reaction NbFCl₂(g) + e⁻ → NbCl₂⁻(g) + F(g)
functional: ωB97M-V//ωB97X-D3(BJ)
remark: not checked against measurements; a ground state's spin is unsure
thermodynamic energy threshold E_thr at 0 K: 4.40 eV

the gas-phase dissociative ionization e⁻ + SnHMe2 → SnHMe + CH3⁺ + 2 e⁻
functional: ωB97M-V//ωB97X-D3(BJ)
remark: not checked against measurements
thermodynamic energy threshold E_thr at 0 K: 11.46 eV